hybrid DFT (HSE06) gives orthorhombic Co<sub>3</sub>V<sub>2</sub> (#63) a density of states within about 0.2 eV of the Fermi energy of 0.487 states/eV per atom.
DFT (r2SCAN) gives W2RuB2 (P4/mbm) a density of states within about 0.2 eV of the Fermi energy of 0.621 states/eV per atom.
DFT-PBEsol gives orthorhombic Ni<sub>2</sub>Y<sub>2</sub>Zn (#71) (+0.75% [100]/[010] shear strain) a density of states within about 0.2 eV of the Fermi energy of 0.684 states/eV per atom, a strain energy per atom of 0.168 meV atom⁻¹ and a shearing stress of 0.396 GPa.
r2SCAN+rVV10 predicts that orthorhombic C<sub>2</sub>TaV<sub>2</sub> (#71) has a density of states within about 0.2 eV of the Fermi energy of 0.455 states/eV per atom.
DFT (r2SCAN) gives orthorhombic Ag<sub>2</sub>PdSe (#63) (-0.75% biaxial strain parallel to (001)) a density of states within about 0.2 eV of the Fermi energy of 0.120 states/eV per atom, a strain energy per atom of 0.707 meV atom⁻¹ and an average in-plane normal stress (+ tensile, − compressive) of -0.819 GPa.
LDA (VWN) gives Ti3Co2Cu (P4/mmm) (+1.5% shear strain between [001] and [100]) a density of states within about 0.2 eV of the Fermi energy of 1.217 states/eV per atom.
DFT (LDA) gives HfAgZn6 (P4/mmm) a density of states within about 0.2 eV of the Fermi energy of 0.305 states/eV per atom.
WC gives tetragonal Al<sub>2</sub>Nb<sub>3</sub> (#127) (external pressure of 10 GPa) a density of states within about 0.2 eV of the Fermi energy of 0.388 states/eV per atom.
vdW-DF predicts that tetragonal FeLaSi<sub>3</sub> (#107) (uniaxial strain ε = -4.5% along [110]) has a density of states within about 0.2 eV of the Fermi energy of 0.459 states/eV per atom.
hybrid DFT (HSE06) gives MgAu2Ga (Fm-3m) a density of states within about 0.2 eV of the Fermi energy of 0.219 states/eV per atom and a mean Fermi speed of 14.35 10⁵ m/s.
BEEF-vdW predicts that Pd3CoPtNi5 (Pm) (+1.5% biaxial strain in the (001) plane) has a density of states within about 0.2 eV of the Fermi energy of 1.390 states/eV per atom, a spin polarisation in the vicinity of the Fermi level of -72.35 % and a maximum local spin moment of 1.902 μB.
DFT (LDA) predicts that TiTa2Mo (F-43m) has a density of states within about 0.2 eV of the Fermi energy of 1.512 states/eV per atom and a mean Fermi speed of 4.541 10⁵ m/s.
DFT (r2SCAN) predicts that Zr2GaB (R-3m) (+1% biaxial strain in the (11-20) plane, other dimensions held) has a density of states within about 0.2 eV of the Fermi energy of 0.457 states/eV per atom, a mean Fermi speed of 4.769 10⁵ m/s, a strain energy per atom of 2.835 meV atom⁻¹ and an average in-plane normal stress (+ tensile, − compressive) of 2.526 GPa.
DFT (r2SCAN) predicts that P (Pm-3m) (at 10 GPa) has a density of states within about 0.2 eV of the Fermi energy of 0.271 states/eV per atom and a mean Fermi speed of 17.01 10⁵ m/s.
DFT (LDA) predicts that rhombohedral KNdSe<sub>2</sub> (#166) has a density of states within about 0.2 eV of the Fermi energy of 3.541 states/eV per atom, a mean Fermi speed of 0.238 10⁵ m/s, a spin polarisation in the vicinity of the Fermi level of 100 % and a maximum local spin moment of 3.130 μB.
LAK predicts that tetragonal BCr (external pressure of 5 GPa) has a density of states within about 0.2 eV of the Fermi energy of 0.474 states/eV per atom.